Simulation summary

formula & system & theory & smallest Te–F Wiberg bond index (WBI) & WBI_max(Te–F) & lowest Wiberg index between tellurium and a hydroxo ligand & Te–OH Wiberg bond order (highest value) \\
\hline
aqueous [TeF$_{3}$(OH)$_{2}$]⁻ ion & distorted square pyramidal, singlet & ωB97M-V/SMD//B3LYP-D4 with no outer waters & 0.36 & 0.41 & 0.64 & 0.71 \\